CuPtMg2 (No. 65), cell parameters taken from Mg2PtPd | WC (remark: doubtful) | mean Fermi velocity: 8.168 10⁵ m/s